* ordered Hf₀.₆Ti₀.₄S₂ (C2/m, no. 12): r2SCAN+D3(BJ) atomic volume 21.1 Å3/atom